{"formula": "Tl₃CeDy₂S₆", "sg": "C2/m", "xc": "r²SCAN+rVV10 shifted to the HSE06 gap", "refractive index at long wavelengths": 2.40, "electronic permittivity": 5.77, "refractive index at 589 nm": 2.51, "birefringence at long wavelengths": 0.044, "birefringence at 589 nm": 0.051, "onset of direct absorption at 1 per μm [eV]": 2.84}
{"formula": "Sn₂SeCl₂", "sg": "R3̄m", "xc": "r²SCAN+rVV10 shifted to the HSE06 gap", "refractive index at long wavelengths": 2.93, "electronic permittivity": 8.58, "refractive index at 589 nm": 3.47, "birefringence at long wavelengths": 0.151, "birefringence at 589 nm": 0.262, "onset of direct absorption at 1 per μm [eV]": 1.97}
{"formula": "CsPb₂PuO₆", "sg": "R3", "xc": "r²SCAN shifted to the HSE06 gap", "refractive index at long wavelengths": 2.24, "electronic permittivity": 5.01, "refractive index at 589 nm": 2.42, "birefringence at long wavelengths": 0.134, "birefringence at 589 nm": 0.202, "onset of direct absorption at 1 per μm [eV]": 2.52}
{"formula": "FePO4", "sg": "Pna21", "xc": "r²SCAN+U shifted to the HSE06 gap", "refractive index at long wavelengths": 1.63, "electronic permittivity": 2.67, "refractive index at 589 nm": 1.67, "birefringence at long wavelengths": 0.010, "birefringence at 589 nm": 0.011, "Abbe number": 23, "expt.": "FePO4 (heterosite, Pnma): refractive index = 1.91 (at 589 nm, greatest principal value, natural mineral, may contain Mn)"}